Simulation summary

Compound, Symmetry, Case, Theory, Remark, Result
zirconium silicon sulfide, P4/nmm, (001) facet, r2SCAN meta-GGA, "on (001), next to S and Zr", "H₂ dissociation barrier starting from the gas-phase molecule at the r2SCAN level 1.83 eV; r2SCAN TS energy for H₂ dissociation relative to the gas-phase molecule and clean surface 1.83 eV; E_ads(dissociated H₂, adjacent fragments, r2SCAN) 1.64 eV"
CaSn2O3, Pnma, -, r2SCAN+rVV10, -, V/N 17.9 Å3/atom
V₃Re₄N₆, P6̄m2, -, r2SCAN meta-GGA, -, bulk modulus B 382 GPa
ScOF, Pmmn, -, r2SCAN+rVV10, -, calculated electronic band gap 5.10 eV
Sc2AlSbS6, R-3, -, r2SCAN+rVV10, -, net magnetization 0.00 μB/atom
Ga₂₃Sn₂As₁₁P₁₂, P3m1, -, HSE06 hybrid DFT, -, V/N 22.1 Å3/atom
CsSrRu₄As₄, P4/mmm, -, DFT (PBEsol), -, shear modulus 35 GPa; modulus of elasticity 89 GPa
LiPdAl2, Fm-3m, (110) surface, r2SCAN meta-GGA, -, electron work function 3.70 eV
CrTeO₆, P2₁, (001) facet, r2SCAN+rVV10, -, semilocal ionization energy 9.17 eV; semi-local DFT electron affinity (EA) 7.24 eV
Rh₂NbSn, I4/mmm, -, r2SCAN meta-GGA, -, V/N 16.1 Å3/atom
Ag2CdSnSe3S, Cm, -, r2SCAN+rVV10, -, enthalpy of formation -0.39 eV atom⁻¹
Ag2CdSnSe2S2, Pc, (101) surface, r2SCAN+rVV10, -, surface energy 0.45 J/m2
Mn₃N, P6₃22, neutral Vac_{N} defect, r2SCAN meta-GGA, -, net moment change per monovacancy (ΔM_vac) 0.24 Bohr magnetons
Rb₂NaRuBr₆, C2/m, -, r2SCAN+rVV10, -, enthalpy of formation -1.32 eV atom⁻¹
ScPa₃N₄, P4/nmm, -, r2SCAN meta-GGA, -, net magnetization 0.00 μB/atom
YTaSb₂O₇, C222₁, -, r2SCAN meta-GGA, -, enthalpy of formation -2.45 eV atom⁻¹